Calculated properties

the gas-phase dissociative electron attachment e⁻ + MgCl(OSiMe3) → MgCl⁻ + OSiMe3 by B2GP-PLYP-D3(BJ)//ωB97X-D3(BJ) (remark: not checked against measurements) → thermodynamic threshold (T = 0 K) 3.51 eV
electron-impact cracking of AlH2(SH) gas to AlH(SH)⁺ + H + 2e⁻ by ωB97M-V//ωB97X-D3(BJ) (remark: not checked against measurements) → thermodynamic threshold (T = 0 K) 10.63 eV
gas-phase ion-pair formation e⁻ + Ti(OMe)3 → Ti(OMe)2⁺ + OCH3⁻ + e⁻ by B2GP-PLYP-D3(BJ)//ωB97X-D3(BJ) (remark: not checked against measurements) → thermodynamic threshold (T = 0 K) 9.48 eV
the gas-phase dissociative ionization e⁻ + TaCl5(py) → TaCl5 + pyridine⁺ + 2 e⁻, py: pyridine by ωB97M-V//ωB97X-D3(BJ) (remark: not checked against measurements) → thermodynamic threshold (T = 0 K) 10.43 eV
gas-phase dissociative ionization e⁻ + c-C5F8 → C5F7 (SMILES F[C]1C(F)=C(F)C(F)(F)C1(F)F) + F⁺ + 2 e⁻, parent molecule: octafluorocyclopentene by r2SCAN-D4//ωB97X-D3(BJ) → thermodynamic threshold (T = 0 K) 21.87 eV
gas-phase dissociative electron attachment e⁻ + Si(NMe2)(OMe)2 → Si(OMe)2 + NMe2⁻ by r2SCAN-D4//ωB97X-D3(BJ) (remark: not checked against measurements) → thermodynamic threshold (T = 0 K) 1.60 eV
gas-phase dissociative ionization e⁻ + InH(OMe) → InH + OCH3⁺ (rearranged) + 2 e⁻ by CCSD(T)//ωB97X-D3(BJ) (remark: not checked against measurements) → thermodynamic threshold (T = 0 K) 8.96 eV
gas-phase dipolar dissociation e⁻ + SnH2I → SnH2⁺ (ion–neutral complex) + I⁻ + e⁻ by CCSD(T)//ωB97X-D3(BJ) (remark: not checked against measurements) → thermodynamic threshold (T = 0 K) 6.44 eV
gas-phase dissociative ionization e⁻ + Si(OMe)2 → Si(OMe) + OCH3⁺ (rearranged) + 2 e⁻ by ωB97M-V//ωB97X-D3(BJ) (remark: not checked against measurements) → thermodynamic threshold (T = 0 K) 11.98 eV
the gas-phase dissociative electron attachment e⁻ + PCl2(SMe) → PCl2 + SMe⁻ by r2SCAN-D4//ωB97X-D3(BJ) (remark: not checked against measurements) → thermodynamic threshold (T = 0 K) 0.84 eV
gas-phase NCO⁺ formation via e⁻ + BCl2(NCO) → BCl2 + NCO⁺ + 2e⁻ by ωB97M-V//ωB97X-D3(BJ) (remark: not checked against measurements) → thermodynamic threshold (T = 0 K) 17.42 eV
gas-phase dissociative ionization e⁻ + CoCp(NH3) → CoCp⁺ + NH3 + 2 e⁻ by ωB97M-V//ωB97X-D3(BJ) (remark: not checked against measurements) → thermodynamic threshold (T = 0 K) 8.02 eV
the gas-phase dissociative electron attachment e⁻ + TaBr5 → TaBr4⁻ + Br by ωB97M-V//ωB97X-D3(BJ) (remark: not checked against measurements) → thermodynamic threshold (T = 0 K) 0.39 eV
the gas-phase dissociative ionization e⁻ + GeMe2I2 → GeMe2I + I⁺ + 2 e⁻ by CCSD(T)//ωB97X-D3(BJ) (remark: not checked against measurements) → thermodynamic threshold (T = 0 K) 13.14 eV
gas-phase dissociative ionization e⁻ + MoMeF4 → MoF4⁺ + CH3 + 2 e⁻ by PBE0-D3(BJ)//ωB97X-D3(BJ) (remark: not checked against measurements) → thermodynamic threshold (T = 0 K) 11.30 eV
gas-phase dissociative electron attachment e⁻ + AlH2(SiMe3) → AlH(SiMe3) + H⁻ by ωB97M-V//ωB97X-D3(BJ) (remark: not checked against measurements) → thermodynamic threshold (T = 0 K) 2.76 eV
gas-phase dissociative ionization e⁻ + GaMe2Ph → GaMePh + CH3⁺ + 2 e⁻ by r2SCAN-D4//ωB97X-D3(BJ) (remark: not checked against measurements) → thermodynamic threshold (T = 0 K) 13.18 eV
the gas-phase dissociative electron attachment e⁻ + Hf(CH2tBu)Cl3 → Hf(CH2tBu)Cl2 + Cl⁻ by r2SCAN-D4//ωB97X-D3(BJ) (remark: not checked against measurements) → thermodynamic threshold (T = 0 K) 1.82 eV
gas-phase dissociative electron attachment e⁻ + SiMe(OMe) → SiMe⁻ + OCH3 by r2SCAN-D4//ωB97X-D3(BJ) (remark: not checked against measurements) → thermodynamic threshold (T = 0 K) 3.46 eV
gas-phase dissociative ionization e⁻ + GaMe2(SiH3) → GaMe2 + SiH3⁺ + 2 e⁻ by CCSD(T)//ωB97X-D3(BJ) (remark: not checked against measurements) → thermodynamic threshold (T = 0 K) 11.07 eV
gas-phase dissociative ionization e⁻ + Ta(NtBu)(NH2) → Ta(NtBu) + NH2⁺ + 2 e⁻ by PBE0-D3(BJ)//ωB97X-D3(BJ) (remark: not checked against measurements) → thermodynamic threshold (T = 0 K) 15.19 eV
electron-induced dipolar dissociation of gaseous OF2 into F⁻ and OF⁺ by r2SCAN-D4//ωB97X-D3(BJ) (remark: not checked against measurements) → thermodynamic threshold (T = 0 K) 10.93 eV
the gas-phase ion-pair formation e⁻ + TMDSO → (CH3)2SiHOSi(CH3)2⁺ + H⁻ + e⁻, parent molecule: 1,1,3,3-tetramethyldisiloxane by CCSD(T)//ωB97X-D3(BJ) (remark: not checked against measurements) → thermodynamic threshold (T = 0 K) 9.18 eV
electron-induced dipolar dissociation of gaseous CHF3 into H⁻ and CF3⁺ by CCSD(T)//ωB97X-D3(BJ) (remark: not checked against measurements) → thermodynamic threshold (T = 0 K) 12.85 eV